Computed values

With DFT (PBEsol), we obtain for CdMg3Te2S2 [Cmm2] a mean electronic relative permittivity of 5.614 and a long-wavelength refractive index (mean over directions) of 2.369. Calculations on AlGaSc2N4 [P4/mmm] with DFT (PBEsol) (remark: doubtful) yield a mean electronic relative permittivity of 11.01 and a long-wavelength refractive index (mean over directions) of 3.317. Calculations on Sn3ZnMg2O6 [Fmm2] with DFT (PBEsol) yield a mean electronic relative permittivity of 4.648 and a long-wavelength refractive index (mean over directions) of 2.156. Calculations on Ga5P2As3 [Imm2] with DFT (PBEsol) (remark: doubtful) yield a mean electronic relative permittivity of 12.41, a mean lattice thermal conductivity at 300 K of 30.50 W/(m K), a mean lattice thermal conductivity at 300 K with a single isotope of each element of 31.03 W/(m K) and a long-wavelength refractive index (mean over directions) of 3.522. With DFT (PBEsol), we obtain for Y2SiGeO7 [P21/m] a mean electronic relative permittivity of 3.510 and a long-wavelength refractive index (mean over directions) of 1.873. With DFT (PBEsol), we obtain for Mg2Cd2Se3S [P1] (remark: doubtful) a mean electronic relative permittivity of 6.475 and a long-wavelength refractive index (mean over directions) of 2.545. With DFT (PBEsol), we obtain for LaSeO [I4/mmm] (remark: doubtful) a mean electronic relative permittivity of 6.289, a mean lattice thermal conductivity at 300 K of 7.975 W/(m K), a lattice thermal conductivity across the c axis at 300 K of 10.27 W/(m K), a lattice thermal conductivity along the c axis at 300 K of 3.383 W/(m K), a mean lattice thermal conductivity at 300 K with a single isotope of each element of 8.125 W/(m K) and a long-wavelength refractive index (mean over directions) of 2.508. Calculations on Ga2AgLiSe4 [I-4] with DFT (PBEsol) (remark: doubtful) yield a mean electronic relative permittivity of 7.510 and a long-wavelength refractive index (mean over directions) of 2.740.